Computed values

[DFT (r2SCAN)] CoNi2Fe3 in C2/m (remark: doubtful: it relaxed to a cell whose proportions differ from the given one's by over 8%): formation energy referenced to the P4/mmm phases of NiFe and CoFe = 71.07 meV/atom, ν (Hill average) = 0.347, longitudinal acoustic velocity (polycrystalline average) = 5.628 km s⁻¹, polycrystalline shear wave velocity = 2.726 km s⁻¹, elastic Debye temperature θD = 405.9 K